Computed values

* TiN(100) (clean surface), reaction RuO4 → RuO3* + O* at a full inhibitor layer of methanethiol (bound by MeSH → CH3S* + ½ H2; 6.2 per nm²), surface cell area 1.78 nm², p = 10 Pa: transition-state theory on r2SCAN+rVV10 (remark: not checked against measurements; from a constrained structure, not a true saddle; includes a rearrangement of the surface; with estimated vibrations) log10(k_rev/s⁻¹) at 250 °C 12.5